Simulation summary

Compound & Space group & Theory & Remark & Highest zone-center phonon [cm-1] \\
\hline
In2MgSe4 & I-42m & PET-MAD-S 1.6 (machine-learned potential) & without LO-TO splitting & 287 \\
Ag3Pd2 & R-3m & EAM (force field) & without LO-TO splitting & 186 \\